{"formula": "Li2ScInCl6", "sg": "R-3", "xc": "r2SCAN+rVV10", "electron effective mass in the ab plane [m_e]": 2.7, "electron mass parallel to the c-axis [m_e]": 2.1}
{"formula": "Be2(BO3)(OH)·H2O", "sg": "Cc", "xc": "r2SCAN+rVV10", "electron mass parallel to the c-axis [m_e]": 0.50, "conduction-band effective mass along the bc-plane normal [m_e]": 0.56, "electron effective mass along the b axis [m_e]": 0.58}
{"formula": "Sr3MgTa2O9", "sg": "P-3m1", "xc": "r2SCAN", "electron effective mass in the ab plane [m_e]": 0.71, "electron mass parallel to the c-axis [m_e]": 1.0}
{"formula": "C9H17NO2", "sg": "P-1", "xc": "r2SCAN+rVV10", "electron effective mass m* along a direction tilted 21° from the reciprocal axis b* [m_e]": 8.0, "electron effective mass m_e* at 9° from a [m_e]": 13, "electron m* at 10° relative to [1−1−1] [m_e]": 23}